First-principles data

Q: What does r2SCAN with semicore states give for an In atom (bonded to 5 O at 2.04 to 2.41 Å) in amorphous InGaZnO$_{4}$ quenched at 270 K/ps (defect-free, melt-quenched sample 6) (remark: such values missed their lab check, which had only other elements; a learned potential made the glass)?
A: The ¹¹⁵In nuclear quadrupole coupling constant (C_Q) is 246 MHz.